DFT results

Q: What does PBEsol ΔSCF on r2SCAN+rVV10 geometries give for a P atom (in Cl2P; bonded to 2 Cl, and to O and Ir of the surface) of reacted PCl3 (split into Cl2P (on Ir and O) and Cl (on Ir)) on Ir(111)-(2×2) with 0.25 ML of O in fcc sites (adsorption density 0.98 nm⁻²) (remark: its lab check passed, but had no case like this; other products may be lower)?
A: The P 2p3/2 binding energy (referenced to the Fermi level, calibrated to one measured line) is 131.80 eV.